Computed values

Task: estimate the DFT-HSE06 result for YInS3 (space group R3c).
Answer: calculated VBM–CBM gap 2.54 eV

Task: estimate the BEEF-vdW result for Ba2Y2O5 (space group C2/m).
Answer: calculated VBM–CBM gap 3.09 eV

Q: What does DD-RSH-CAM give for rock-salt calcium oxide (space group Fm-3m) (-3% (111) biaxial strain)?
A: The calculated VBM–CBM gap is 6.89 eV.
In the lab, unstrained CaO (Fm-3m) shows a band gap of 6.9 eV (direct, from optical data).

Q: What does DFT-HSE06 give for KAg3ZrSe4 (space group P-43m) (uniaxial strain ∥ [110]: -0.8%)?
A: The calculated VBM–CBM gap is 2.09 eV.

Q: What does revPBE0 give for InAl2N3 (space group Imm2) ((001) plane strained biaxially by +3.6%, remaining dimensions unchanged)?
A: The calculated VBM–CBM gap is 3.35 eV.

Q: What does DFT-HSE06 give for w-indium nitride (uniaxial strain ∥ [1-100]: +1.5%)?
A: The calculated VBM–CBM gap is 0.65 eV.
In experiments on unstrained InN (P63mc), the band gap is 0.67 eV.

Task: estimate the HISS result for Al3N2P (space group I-4m2).
Answer: calculated VBM–CBM gap 1.43 eV

Q: What does DFT-r2SCAN give for Li2Sn2Se3 (space group C2/m)?
A: The calculated VBM–CBM gap is 0.41 eV.

Q: What does DFT-HSE06 give for Rb2AsOF5 (space group I4mm)?
A: The calculated VBM–CBM gap is 5.47 eV.

Q: What does AM05 give for Mg2ZnO3 (space group I4/mmm) (uniaxial strain ∥ [001]: +1.6%)?
A: The calculated VBM–CBM gap is 2.30 eV.

Task: estimate the RS-DDH+SOC result for Na3Ag3SbAs (space group R3m).
Answer: calculated VBM–CBM gap 0.54 eV

Q: What does mBJ give for BeMg3Te4 (space group Cm) (-1% uniaxial strain along [010])?
A: The calculated VBM–CBM gap is 3.17 eV.